Simulation summary

Q: What does PBEsol on HSE06 geometries give for C replacing Al neighboring an O interstitial in alpha-aluminum(III) oxide (charge 0, spin 1/2, about C1 symmetry, nucleus: Al with 6 O at 1.81 to 2.08 Å, 1.88 Å from the atom with the most spin) (remark: this charge is never the stable one; the isotropic part lacks core polarization)?
A: The a_iso(²⁷Al) is -14.2 MHz and the ²⁷Al anisotropic hyperfine constant b (A∥ = a + 2b) is 0.96 MHz.

Task: estimate the r2SCAN on HSE06 geometries result for Mg on Al's site in wurtzite AlN (P63mc) (charge 0, spin 1/2, about C3v symmetry, nucleus: Al with 4 N at 1.89 to 1.90 Å, 4.24 Å from the atom with the most spin, mean of 6 alike) (remark: the isotropic part lacks core polarization).
Answer: a_iso(²⁷Al) -1.75 MHz and ²⁷Al anisotropic hyperfine constant b (A∥ = a + 2b) 0.49 MHz